Computed values

* Li₂TiBr₆ (P3̄1m, #162): HSE06 theoretical least direct gap 2.61 eV
* potassium dichloroargentate (KAgCl₂) (Pmn2₁, #31): r2SCAN+rVV10 energy of formation -1.45 eV per atom
* zinc selenide (ZnSe): HSE06 theoretical band gap 2.33 eV [measured: band gap = 2.58 eV (sphalerite, at Γ)]
* CaTh2Co2 (R-3m): r²SCAN net moment 0.00 μB per atom